Calculated properties

Formula, Symmetry, System, Method, Remark, Result
orthorhombic hafnium diarsenide, Pnma, interstitial O atom, DFT (r2SCAN), -, binding energy of a single interstitial O atom 1.54 eV; V(host + one O atom) − V(host) 12.2 Å³
orthorhombic NbW5, Cmmm, interstitial O atom, revTPSS, -, binding energy of a single interstitial O atom 0.22 eV; V(host + one O atom) − V(host) 9.2 Å³; change in total magnetization of the cell upon insertion of one O atom 0.00 Bohr magnetons
hexagonal ScHf5, P-62m, interstitial O atom, DFT (r2SCAN), -, binding energy of a single interstitial O atom 5.94 eV; V(host + one O atom) − V(host) 2.5 Å³; change in total magnetization of the cell upon insertion of one O atom 0.00 Bohr magnetons
hexagonal Hf5Al3N, P63/mcm, interstitial O atom, DFT (r2SCAN), -, binding energy of a single interstitial O atom 3.92 eV; V(host + one O atom) − V(host) 2.6 Å³; change in total magnetization of the cell upon insertion of one O atom 0.00 Bohr magnetons
Zr3CoGe2, Pnma, interstitial O, DFT (r2SCAN), -, binding energy of a single interstitial O atom 4.75 eV; V(host + one O atom) − V(host) 4.6 Å³; change in total magnetization of the cell upon insertion of one O atom 1.14 Bohr magnetons
orthorhombic Ba2GdCu2CoO7, Pmmm, native O interstitial, r2SCAN+U, -, binding energy of a single interstitial O atom 1.57 eV; V(host + one O atom) − V(host) 9.3 Å³; change in total magnetization of the cell upon insertion of one O atom 0.00 Bohr magnetons; unsigned volume change induced by one extra oxygen atom 9.29 Å³
NiAs-type palladium monotelluride, -, interstitial O atom, DFT (r2SCAN), -, binding energy of a single interstitial O atom 0.03 eV; V(host + one O atom) − V(host) 14.8 Å³; change in total magnetization of the cell upon insertion of one O atom 0.00 Bohr magnetons
Co2Te3O8, C2/c, interstitial O, DFT (PBEsol), may include the filling of a band, binding energy of a single interstitial O atom 0.65 eV